NbSnPtSe5S, sheet | SCAN (remark: doubtful) | WF: 4.64 eV
PdTa2S3Se3 (Cm, monoclinic) | PBE+D3(BJ) | avg. interlayer spacing: 5.894 Å
ordered Hf0.75Zr0.25N (Pm-3m, cubic), Ta-for-Zr substitution, 1 out of 4 | PBE (remark: doubtful) | density of states within about 0.4 eV of the Fermi energy: 0.307 states/eV per atom
ordered Mg0.5Zn0.5O (11-20) (R-3m, rhombohedral), thickness t = 9.0 Å | HSE06@PBE | ionisation energy: 6.21 eV
monoclinic Li2ZrO3 (C2/c) | PBE (remark: doubtful) | hole effective mass (harmonic mean over directions): 1.492 m0
Mg2Hg2ZnTe5 (Cm), (010) surface, 4.5 Å film | PBEsol | specific surface energy: 0.23 J m-2
Zn4S3O (P-43m, cubic), neutral O-site vacancy, 32 atoms per supercell | PBE | mean outward relaxation of the nearest neighbours around the defect: 0.014 Å | largest host-atom relaxation distance: 0.788 Å
fluorite-type PbF2 (111), thickness t = 13.8 Å | HSE06 | E_vac − E_CBM: 1.97 eV
Hf2Ta2NbC5 (Cm, monoclinic), neutral C-site vacancy (next to 3 Hf and 3 Nb), 30 atoms per supercell | r2SCAN | mean outward relaxation of the nearest neighbours around the defect: 0.122 Å | largest host-atom relaxation distance: 0.159 Å
FeNiP4 (110) (P2/m, monoclinic), thickness t = 10.0 Å | LDA (remark: doubtful) | density of states within about 0.2 eV of the Fermi energy: 0.268 states/eV per atom
Zn2HgSeTe2 (P3m1, trigonal), neutral Zn antisite on the Hg site, 24-atom cell, μi = μi(pure element) | PET-MAD-S 1.6 (machine-learned potential) | defect formation energy: -1.09 eV
Co, slab cut parallel to the (0001) plane, ca. 8 Å thick, outermost cobalt exchanged for copper | PBEsol | density of states within about 0.2 eV of the Fermi energy: 0.542 states/eV per atom | spin polarization near EF: -34.42 % | largest single-site spin moment (m_max): 1.569 μ_B